[r2SCAN+rVV10] bare a-Al2O3, etch step COF2(g) → COF (on 1 Al and 1 O) + F (on 1 Al), with the surface's O-Al parted (COF2 breaking its C-F bond), A_cell = 1.11 nm² (remark: not checked against measurements; one patch of a glass that a learned potential made; the path starts from an adduct; the saddle covers only a later part of the step; the saddle covers only part of the step): reverse barrier = 0.11 eV
[HISS] a Ge dangling bond (backed by two Si and one Ge) near the interface of SiO2 on relaxed Si0.5Ge0.5(001), 0.5 Å into the Si0.5Ge0.5 from interface 2, total charge +1, reaction: Ge-H + H in a bond of the channel → bare Ge + H2 (remark: one path at one site in one model; the same calculation in HSE06 missed its lab check): reverse barrier = 0.84 eV
[HSE06-D3(BJ)//r2SCAN+rVV10] m-HfO2(-111) chlorinated to 9.2 Cl per nm², ligand transfer Cl* + Zn(CH3)2 → CH3* + ZnCl(CH3), which hands CH3 to a top Hf atom (originally bonded to 4 O and 3 Cl), 1.31 nm² slab cell (remark: r2SCAN+rVV10 missed its lab check on barriers; a far lower form of the product probably exists; includes the strain of a crowded layer): reverse activation energy from the adsorbed products = 0.05 eV
[RPBE//r2SCAN+rVV10] a-SiO2 with 4.1 surface OH sites per nm², etch step (*O)SiF3 + SF4(g) → *OSF3 + SiF4(g) (SF4 breaking the last Si-O back bond; once the site has reacted with 2 HF), at the Si atom initially coordinated to three F at 1.56, 1.57 and 1.57 Å and one O at 1.60 Å, breaking the 1.60 Å bond, 1.45 nm² supercell (remark: r2SCAN+rVV10 missed its lab check on barriers; one patch of a glass that a learned potential made; one site of one small amorphous model; the surface is metastable, as it has a lower form): reverse activation energy relative to the adsorbed products = 0.48 eV
[HSE06 hybrid DFT] AsGaIn≡As• near Al2O3 on As-terminated In0.5Ga0.5As(001), 1.4 Å into the In0.5Ga0.5As from interface 2, the lower As-terminated (001) face of In0.5Ga0.5As against Al2O3, total charge 0, reaction: among the atoms of As-H + HF, a step that breaks As-H, As-H and Al-F and forms As-F and H-H (remark: one path at one site in one model; a more direct path may be much lower; an end point may not be fully relaxed; more than one step, with one saddle converged; the path dips below its end; not checked against measurements): reverse barrier = 0.08 eV
[r2SCAN+rVV10] As dangling bond backed by two Ga and one As, near the Al2O3/As-terminated GaAs(001) interface, 1.6 Å into the GaAs from interface 2, the lower As-terminated (001) face of GaAs against Al2O3, total charge 0, reaction: As-H + H′2 → As-H′ + HH′ (remark: one path at one site in one model; an end point may not be fully relaxed; more than one step, with one saddle converged; the path dips below its end; not checked against measurements): reverse barrier = 0.67 eV
[RPBE//r2SCAN+rVV10] otherwise H-terminated GaN(0001), reaction SiH4(g) + NH2* → NH(SiH3)* + H2(g) (exchange with a surface group; the two bonds swap partners) at a surface Ga atom, 75% H coverage of the top-layer atoms, H bonded to a neighbouring Ga, lateral cell area 1.05 nm² (remark: not checked against measurements; a higher saddle may lie on the way; the saddle covers only a later part of the step; the saddle covers only part of the step; the surface rearranged as it relaxed): reverse activation energy from the adsorbed products = 0.41 eV
[rev-vdW-DF2//r2SCAN+rVV10] clean GaAs(111)B-2×2, reaction SiH4(g) → SiH3* + H* (dissociative adsorption) at two atoms of one trimer (bare As and bare As), 1.66 nm² cell (remark: r2SCAN+rVV10 missed its lab check on barriers; a lower path may exist; other bonds change too): reverse barrier = 0.45 eV
[HSE06-D3(BJ)//r2SCAN+rVV10] otherwise H-covered Ge(001) with a (2×1) reconstruction, reaction SiH2CH3* + H* → SiH2* + CH4(g) (elimination from an adsorbed fragment; the group's CH3 leaves with the other site's H) at the two atoms of one dimer (Ge-SiH2CH3 and Ge-H), in-plane supercell area 2.56 nm² (remark: not checked against measurements; the path's product lies well above the lowest): reverse activation energy from the adsorbed products = 1.05 eV
[r2SCAN+rVV10] Ge dangling bond back-bonded to three Ge atoms near the HfO2/Ge(001) interface, 0.7 Å into the Ge from interface 2, the lower (001) face of Ge against HfO2, total charge 0, reaction: Ge-H + H′2 → Ge-H′ + HH′ (remark: one path at one site in one model; an end point may not be fully relaxed; more than one step, with one saddle converged; not checked against measurements): reverse barrier = 1.18 eV
[HSE06 hybrid DFT] Ge2O≡Si• center near the interface of HfO2/SiO2 with Si0.75Ge0.25(001) coherently strained to Si, 0.4 Å into the Si0.75Ge0.25 from interface 4, the lower (001) face of Si0.75Ge0.25 against SiO2, total charge 0, reaction: Si-H + H2S → Si-SH + H2 (remark: one path at one site in one model; more than one step, with one saddle converged; the products have a lower arrangement; not checked against measurements): reverse barrier = 1.14 eV
[HISS] a Si dangling bond (backed by three O) near the interface of SiO2 on Si(001) (model 4), 3.3 Å into the amorphous SiO2 from interface 1, total charge 0, reaction: Si• + H2O → Si-OH + H (remark: one path at one site in one model; the bonds that change differ from those named; a higher saddle may be missing; only one step of a longer route, starting from an intermediate; not checked against measurements): reverse barrier = 0.95 eV
[r2SCAN+rVV10] amorphous Ta2O5 with 4.7 OH per nm², etch step *Ta + *OH + HBr(g) → *Ta-Br + H2O(g) (HBr turning OH into H2O), at a site with one Ta that starts bonded to O at 1.86, O at 1.90, O at 1.93, O at 1.97, O at 2.16 and O at 2.17 Å, 1.27 nm² cell (remark: not checked against measurements; a barrierless path may exist; a higher saddle may lie on the way; one patch of a glass that a learned potential made; the saddle covers only a later part of the step; the saddle covers only part of the step; the surface is metastable, as it has a lower form): reverse activation energy relative to the adsorbed products = 0.15 eV
[r2SCAN+rVV10] hydroxyl-terminated hexagonal La2O3(0001) with a surface OH density of 10.0 nm⁻², reaction O-H* + MoO2Cl2 → O-MoO2Cl* + HCl (first ligand exchange), in-plane supercell area 1.20 nm² (remark: this method missed its lab check on barriers; a higher saddle may lie on the way; a lower path may exist; the saddle covers only a later part of the step; the saddle covers only part of the step; the saddle may be that of another motion): reverse barrier from an intermediate = 0.07 eV
[rev-vdW-DF2//r2SCAN+rVV10] hydroxylated wurtzite ZnO(0001) surface with a bridging OH density of 5.6 nm⁻², reaction O-GaEt2* + H2O → O-GaEt(OH)* + C2H6 (co-reactant's ligand exchange; following O-H* + GaEt3 → O-GaEt2* + C2H6; the grafted Ga is bonded to one O and one OH of the surface), in-plane supercell area 1.08 nm² (remark: r2SCAN+rVV10 missed its lab check on barriers; a higher saddle may lie on the way; the barrier may be largely the molecule's release from another site; the polar slab has an unscreened field; the saddle covers only a later part of the step; the saddle covers only part of the step): reverse activation energy from the adsorbed products = 1.39 eV
[rev-vdW-DF2//r2SCAN+rVV10] bare (100) facet of TiN, etch step *NH2 + *NH → *N + NH3(g) (NH3 forming from NH2 and a neighbouring NH; once the site has reacted with 3 HF), 1.16 nm² slab cell (remark: not checked against measurements; a higher saddle may lie on the way; the initial surface may have a lower form; the reference surface relaxed to a lower form; the saddle covers only a later part of the step; the saddle covers only part of the step): reverse activation energy from the adsorbed products = 1.44 eV
[RPBE//r2SCAN+rVV10] rutile TiO2(110), clean surface, reaction AlMe3 → AlMe2* + Me* (dissociative adsorption), in-plane supercell area 1.15 nm² (remark: r2SCAN+rVV10 missed its lab check on barriers; a barrierless path may exist; other bonds change too; sensitive to the slab's thickness): reverse barrier = 0.51 eV
[HSE06 hybrid DFT] SiO2/Si0.75Ge0.25(001) interface with the Si0.75Ge0.25 strained to Si, Si dangling bond (backed by two Si and one Ge, a centre of the Pb family) near the interface, 0.9 Å into the Si0.75Ge0.25 from interface 1, total charge 0, reaction: Si-H + H2S → Si-SH + H2 (remark: one path at one site in one model; the products have a lower arrangement; not checked against measurements): reverse barrier = 1.16 eV
[HSE06-D3(BJ)//r2SCAN+rVV10] Si(100)-(2×1), with one H on each dimer atom, etch step I(g) → I (on its neighbour Si and a further Si), with the surface's Si-Si parted (the first reaction of I• near the Si-Si back bond of (*Si)2(*SiH)SiI), 1.18 nm² cell (remark: this method missed its lab check on barriers; a barrierless path may exist; a lower path may exist; another bond may react more easily; semilocal DFT tends to lower or remove radicals' barriers; the saddle may be that of another motion): reverse barrier = 0.18 eV
[HISS] Ga dangling bond back-bonded to three N atoms near the interface of SiO2 on the polar faces of GaN, 0.7 Å into the GaN from interface 1, the Ga face, (0001), of GaN against SiO2, total charge 0, reaction: among the atoms of Ga• + HF, a step that breaks N-Ga, Ga-F and O-H and forms Ga-H, Ga-F and Ga-O (remark: one path at one site in one model; a more direct path may be much lower; the climb out of an intermediate well exceeds this barrier; more than one step, with one saddle converged; not checked against measurements): reverse barrier = 0.73 eV
[HSE06-D3(BJ)//r2SCAN+rVV10] clean Si(001)-2×1, strained by +3.0% in its plane, reaction Ge (second layer) + Si (top layer) → Ge (top layer) + Si (second layer) (direct exchange between the top two layers; the two bonded atoms swap places directly, with no adatom or vacancy to help), 2.51 nm² cell (remark: not checked against measurements; a bare dimer is flat rather than buckled in some state; a higher saddle may lie on the way; a structure isn't fully relaxed; its electronic state is in doubt; on this stretched face a flat dimer may be lower; other bonds change too): reverse activation barrier, largest minimum-to-saddle rise = 2.10 eV
[RPBE//r2SCAN+rVV10] otherwise clean Si(001)-2×1, with one C atom just under the site, reaction BH2* → BH* + H* (decomposition of an adsorbed fragment; the group's H moves to a surface Si atom that is three or more bonds from its site, and its B atom bonds to a surface Si atom that is two bonds from its site) at the two atoms of one dimer (Si-BH2 and Si-H), 2.36 nm² cell (remark: r2SCAN+rVV10 missed its lab check on barriers; a further reaction gives a lower product; may be too high, as neighbouring dimers tilt alike at a saddle; the surface rearranged as it relaxed): reverse barrier = 1.03 eV
[r2SCAN+rVV10] bare Co(0001) facet, reaction F* + SiMe3* → SiMe3F (ligand's removal by a reducing agent's fragment; following SiMe3F → SiMe3* + F*; the grafted Si is bonded to three Co of the surface), in-plane supercell area 0.84 nm² (remark: not checked against measurements; a lower path may exist; its electronic state is in doubt): reverse activation energy from the adsorbed products = 1.10 eV
[r2SCAN meta-GGA] regular Ge-Ge bond near the nitrogen-incorporated GeO2/Ge(001) interface, 1.1 Å into the Ge from interface 2, total charge 0, reaction: among the atoms of Ge-Ge + NH3, a step that breaks Ge-N, Ge-Ge and N-H and forms Ge-H, Ge-H, Ge-O and Ge-N (remark: one path at one site in one model; a more direct path may be much lower; an end point may not be fully relaxed; more than one step, with one saddle converged; not checked against measurements): reverse barrier = 0.94 eV